{"compound": "decomposition of adsorbed CCHCH(C)O to adsorbed CCHO and adsorbed CHC on the Ir(211) surface", "method": "r2SCAN+rVV10//rev-vdW-DF2", "remark": "the same calculation in rev-vdW-DF2 missed its lab check", "activation barrier relative to the adsorbed reactant [eV]": 0.74}
{"compound": "decomposition of surface-bound CH3CH2C(O)CCHC to surface-bound CH3CHC(O)CCHC and hydrogen adatom on Mo(110)", "method": "optB88-vdW//rev-vdW-DF2", "remark": "the same calculation in rev-vdW-DF2 missed its lab check", "activation barrier relative to the adsorbed reactant [eV]": 0.72}